Computed values

CrWN2 in Cm, molybdenum dopant on a tungsten site, 1 out of 8 by GAM -> density of states within about 0.4 eV of the Fermi level 0.399 states/eV per atom, net spin moment of the cell 0.061 μB, largest spin moment on one atom 3.004 μB
CoAgCu5 in P1 by GGA-PBEsol -> density of states within about 0.4 eV of the Fermi level 0.659 states/eV per atom, largest spin moment on one atom 1.491 μB
BaMg2Ge2 in I4/mmm, Pb substituting for Mg, 1 in 10 by r²SCAN -> density of states within about 0.4 eV of the Fermi level 0.347 states/eV per atom
Ga4N2PAs in Pm, zinc dopant on a gallium site (site 1 of 4), 1 out of 16 by DFT-LDA -> density of states within about 0.4 eV of the Fermi level 0.125 states/eV per atom
NbWCr2 in P4/mmm, hafnium dopant on a tungsten site, 1 out of 8 by GGA-PBEsol -> density of states within about 0.4 eV of the Fermi level 0.715 states/eV per atom
YSc3C2S2 in P3m1 by GGA-PBEsol -> density of states within about 0.4 eV of the Fermi level 0.112 states/eV per atom, shear modulus (Hill average) 89.58 GPa, Young's modulus (Hill average) 217.8 GPa, elastic constant C11 239.8 GPa, elastic constant C12 72.27 GPa, elastic constant C13 64.36 GPa
Hf2Zr3Sb3 in P63/mcm, neutral zirconium antisite on the hafnium site, supercell size: 32 atoms by MS-PBEl -> density of states within about 0.4 eV of the Fermi level 0.820 states/eV per atom
NbMo2Se6 in Cm by r²SCAN -> density of states within about 0.4 eV of the Fermi level 0.379 states/eV per atom
rock-salt InAs in Fm-3m, Ir substituting for In, 1 in 16 by HSE -> density of states within about 0.4 eV of the Fermi level 0.435 states/eV per atom
CaYSe2 in P4/mmm by rMS-RPBEl -> density of states within about 0.4 eV of the Fermi level 0.304 states/eV per atom
La3Y3ScSe8 in R-3m, neutral Sc-on-Se antisite (5-fold site), 30-atom cell by r²SCAN -> density of states within about 0.4 eV of the Fermi level 0.543 states/eV per atom
Sr2ZnReO6 in I4/m by GGA-PBEsol -> density of states within about 0.4 eV of the Fermi level 0.409 states/eV per atom, spin polarisation near the Fermi level 54.80 %, largest spin moment on one atom 0.732 μB
Ba2Ir2BGe2 in C2/m by r²SCAN -> density of states within about 0.4 eV of the Fermi level 0.345 states/eV per atom
Ba2Pt3Ga in Pmm2, neutral barium vacancy defect (next to 4 Ga and 8 Pt), supercell size: 24 atoms by GGA-PBEsol -> density of states within about 0.4 eV of the Fermi level 0.511 states/eV per atom
Y8SbB18 in C2/m, close pair by HSE -> density of states within about 0.4 eV of the Fermi level 0.204 states/eV per atom
Ta2TiC3 in Pmmm, neutral titanium antisite on the tantalum site (site 2 of 3), supercell size: 48 atoms by r²SCAN+SOC -> density of states within about 0.4 eV of the Fermi level 0.297 states/eV per atom